LDA gives SnMo2Se2Te4 (P3m1, no. 156) a density of electronic states g(E) within roughly 0.2 eV on either side of the Fermi level of 0.242 states/eV per atom. TASK gives Al2SSeTe (P1, no. 1) a median of the energy distribution of optical transitions of 7.181 eV. PET-OMat-S (machine-learned potential) predicts that NbTa2VC3 (R3m, no. 160) has an atomic volume of 12 Å3/atom. TASK predicts that Cs2Rb2AgAuP2 (C2) (+3.6% shear strain between [010] and [100]) has a harmonic average of the effective mass of holes over crystal directions of 1.820 mₑ. PBEsol predicts that LaYIr2Zn (Pmmn, no. 59) (at 4.5 GPa) has an atomic volume of 20 Å3/atom. PBEsol predicts that Ag2InBi3 (Amm2, no. 38) (+1% biaxial strain in the (001) plane) has a density of electronic states g(E) within roughly 0.2 eV on either side of the Fermi level of 0.424 states/eV per atom, a total energy per atom referenced to zero strain of 1.007 meV/atom and a mean in-plane stress σ_∥ (positive = tensile) of 0.637 GPa. ωB97X predicts that ScTlF6 (R-3, no. 148) has a calculated band-gap energy of 11.4 eV. PBEsol predicts that NbAg4 (C2/m, no. 12) has a K_0 of 143 GPa.